formula & case & functional & remark & alloy formation energy referenced to the corresponding In4Ga2TeSe5 and Al4Ga2TeSe5 sheets [meV/atom] \\
\hline
Al5In3Ga4Te2Se10 & sheet & HSE06 & doubtful: it includes the strain energy of another functional's geometry & 0.678 \\